Simulation summary

crystal & space group & case & lab value & functional & remark & conduction-band effective mass [m_0] \\
\hline
wurtzite SiC & - & - & SiC (α, P63mc): electron mass = 0.6 m_e (averaged effective mass) & r²SCAN, without spin-orbit coupling, over all directions & - & 0.36 \\
ordered Ge0.6875Si0.3125O2 & Cmmm, No. 65 & - & - & r²SCAN, without spin-orbit coupling, over all directions & - & 0.50 \\
BaMg3Ga2Ge2O10Cl2 & P-1 & - & - & HSE06 with spin-orbit coupling where it matters, over all directions & - & 0.38 \\
Mg4Zn3O7 & C2/m, No. 12 & - & - & HSE06 with spin-orbit coupling where it matters, over all directions & - & 0.32 \\
CaMg2AsP & P2/c, No. 13 & - & - & r²SCAN, without spin-orbit coupling, over all directions & - & 0.43 \\
TlBaSnTaO6 & F-43m, No. 216 & - & - & r2SCAN meta-GGA & - & 0.38 \\
ordered Ga1.5Al0.5TaSbO8 & P2, No. 3 & carriers: electrons & - & HSE06 with spin-orbit coupling where it matters, over all directions & - & 0.59 \\
CaNdAlO4 & Cmmm, No. 65 & - & - & HSE06 with spin-orbit coupling where it matters, over all directions & without spin-orbit coupling & 0.50 \\
Li2ZnS2 & P42/nmc, No. 137 & - & - & r²SCAN, without spin-orbit coupling, over all directions & - & 0.29 \\
MgCN2 & R-3m, No. 166 & - & - & r2SCAN meta-GGA & - & 0.95 \\
LiSbO3 & R-3, No. 148 & - & - & r²SCAN+rVV10, without spin-orbit coupling, over all directions & - & 0.45 \\
Y3AgSiSe7 & R3, No. 146 & - & - & r²SCAN+rVV10, without spin-orbit coupling, over all directions & - & 0.76 \\